DFT results

Calculations on Pd4Mn5 in No. 71 with DFT (PBEsol) (remark: not the ground state) yield a cell volume per atom of 14.1 Å^3/atom.
Calculations on Cu3AsS3Se in Cm with r2SCAN meta-GGA yield a cell volume per atom of 18.9 Å^3/atom.
With DFT (PBEsol), we obtain for Tl2Ga2SeTe3 in Fmm2 a cell volume per atom of 28.4 Å^3/atom.
Calculations on ZrNb2Mn in No. 123 with SevenNet-l3i5 (machine-learned potential) yield a cell volume per atom of 17.9 Å^3/atom.
With DFT (PBEsol), we obtain for Sn3S in Pmm2 (+1% biaxial strain in the (001) plane) a cell volume per atom of 26.3 Å^3/atom.
Calculations on CrAl3 in No. 139 with DFT (PBEsol) (remark: not the ground state) yield a cell volume per atom of 14.3 Å^3/atom.
With MACE-MPA-0 (machine-learned potential), we obtain for Cu2Co2Al7 in No. 12 a cell volume per atom of 13.5 Å^3/atom.
With PET-OMat-S (machine-learned potential), we obtain for Co3Pd4Ni in Pmm2 (-0.5% uniaxial strain along [010]) a cell volume per atom of 13.3 Å^3/atom.
Calculations on Ta8NiC4S8 in No. 166 ((0001) biaxial strain, ε = -0.5%) with DFT (PBEsol) yield a cell volume per atom of 14.6 Å^3/atom.
Calculations on Ni7Cu2 in P-31m (at 12 GPa) with HSE06 hybrid DFT (remark: doubtful: the cell isn't fully relaxed) yield a cell volume per atom of 10.6 Å^3/atom.
With r2SCAN meta-GGA, we obtain for Ba2PtFeZn6 in No. 225 (at p = 8 GPa) a cell volume per atom of 20.2 Å^3/atom.
With r2SCAN meta-GGA, we obtain for Y4Sb3S in Pmm2 (+1.5% biaxial strain in the (100) plane) a cell volume per atom of 29.2 Å^3/atom.
With PET-OMat-S (machine-learned potential), we obtain for Ga2AlN3 in P3m1 (+1% biaxial strain in the (0001) plane) a cell volume per atom of 11.6 Å^3/atom.
Calculations on TaPtS4 in No. 10 (at p = 0.5 GPa) with optB88-vdW yield a cell volume per atom of 19.8 Å^3/atom.
Calculations on Ge6SSe3Te2 in P3m1 (+1% biaxial strain in the (0001) plane) with r2SCAN meta-GGA yield a cell volume per atom of 24.7 Å^3/atom.
With r2SCAN meta-GGA, we obtain for Mg3Al2P4 in No. 15 (at p = 1.5 GPa) a cell volume per atom of 19.3 Å^3/atom.